Pd3Pt5Si2Ge6 in Pm, neutral Pt vacancy (next to 4 Ge, 2 Pd, 2 Pt and 2 Si), 32-atom cell / HISS / average DOS within approximately ±0.4 eV of the Fermi level: 0.211 states/eV per atom
ordered Ba$_{0.5}$Sr$_{0.5}$Al$_2$ in F$\bar{4}$3m, calcium dopant on a strontium site (CaSr), substituted fraction x = 1/4 / r2SCAN+SOC / average DOS within approximately ±0.4 eV of the Fermi level: 0.477 states/eV per atom
ordered Ag$_3$In$_{0.5}$Al$_{0.5}$ in P4/mmm / HSEsol / average DOS within approximately ±0.4 eV of the Fermi level: 0.270 states/eV per atom
Os$_2$NpSi$_2$ in I4/mmm, platinum dopant on an osmium site (PtOs), substituted fraction x = 1/10 / PBEsol / average DOS within approximately ±0.4 eV of the Fermi level: 1.614 states/eV per atom / DOS spin polarization near E$_F$: 69.06 % / total magnetic moment per cell: 16.55 μ_B / largest atomic spin magnetic moment: 3.289 μ_B